r2SCAN predicts that NaCuZrS3 in Cmcm has a mean Bader basin volume (Na) of 9.8 Å³, a mean Bader basin volume (Cu) of 12.4 Å³, a mean Bader basin volume (Zr) of 12.4 Å³ and a mean Bader basin volume (S) of 27.6 Å³. r2SCAN+rVV10 gives C12H10Cd2N16 in P-1 a mean Bader basin volume (Cd) of 15.7 Å³, a mean Bader basin volume (C) of 9.5 Å³, a mean Bader basin volume (N) of 14.6 Å³ and a mean Bader basin volume (H) of 6.1 Å³. r2SCAN+rVV10 gives C14H8Cl2CuO4 in P2_1/c a mean Bader basin volume (Cu) of 11.2 Å³, a mean Bader basin volume (H) of 6.1 Å³, a mean Bader basin volume (C) of 9.3 Å³, a mean Bader basin volume (O) of 14.3 Å³ and a mean Bader basin volume (Cl) of 29.7 Å³. r2SCAN gives AgLi2Ge in R-3m a mean Bader basin volume (Li) of 3.6 Å³, a mean Bader basin volume (Ag) of 26.0 Å³ and a mean Bader basin volume (Ge) of 27.6 Å³. r2SCAN predicts that Nb2Ni2Ru in P4/mbm has a mean Bader basin volume (Nb) of 12.9 Å³, a mean Bader basin volume (Ni) of 13.1 Å³ and a mean Bader basin volume (Ru) of 18.3 Å³. r2SCAN+U gives Li2MnBr4 in Cmmm a mean Bader basin volume (Li) of 4.0 Å³, a mean Bader basin volume (Mn) of 12.2 Å³ and a mean Bader basin volume (Br) of 36.7 Å³. r2SCAN predicts that Fe9Nb2Hf in R-3m has a mean Bader basin volume (Hf) of 14.3 Å³, a mean Bader basin volume (Nb) of 15.1 Å³ and a mean Bader basin volume (Fe) of 13.1 Å³. r2SCAN+rVV10 predicts that Sr3Sb in Pnma has a mean Bader basin volume (Sr) of 36.6 Å³ and a mean Bader basin volume (Sb) of 61.4 Å³. r2SCAN+rVV10 predicts that K4PaPu3S8 in R-3m has a mean Bader basin volume (K) of 21.0 Å³, a mean Bader basin volume (Pa) of 20.7 Å³, a mean Bader basin volume (Pu) of 21.4 Å³ and a mean Bader basin volume (S) of 32.6 Å³. r2SCAN predicts that Ca5SiO12P2 in P2_12_12_1 has a mean Bader basin volume (Ca) of 12.0 Å³, a mean Bader basin volume (Si) of 2.8 Å³, a mean Bader basin volume (P) of 2.8 Å³ and a mean Bader basin volume (O) of 15.9 Å³. r2SCAN predicts that Pt2Ni4Ge in P1 has a mean Bader basin volume (Ni) of 10.6 Å³, a mean Bader basin volume (Pt) of 16.4 Å³ and a mean Bader basin volume (Ge) of 12.5 Å³. r2SCAN predicts that InAg4Sc in P6/mmm has a mean Bader basin volume (Sc) of 12.0 Å³, a mean Bader basin volume (Ag) of 20.4 Å³ and a mean Bader basin volume (In) of 21.7 Å³. r2SCAN predicts that MgZn11Al in C2/m has a mean Bader basin volume (Mg) of 7.1 Å³, a mean Bader basin volume (Zn) of 16.3 Å³ and a mean Bader basin volume (Al) of 11.3 Å³. r2SCAN+rVV10 gives C16H13BN2 in P2_1 a mean Bader basin volume (C) of 10.9 Å³, a mean Bader basin volume (H) of 6.3 Å³, a mean Bader basin volume (B) of 2.4 Å³ and a mean Bader basin volume (N) of 16.5 Å³. r2SCAN predicts that NaSbS2 in C2/m has a mean Bader basin volume (Na) of 9.4 Å³, a mean Bader basin volume (Sb) of 22.3 Å³ and a mean Bader basin volume (S) of 31.3 Å³. r2SCAN predicts that CuPt2Ni in R-3m has a mean Bader basin volume (Ni) of 10.5 Å³, a mean Bader basin volume (Pt) of 16.3 Å³ and a mean Bader basin volume (Cu) of 11.0 Å³.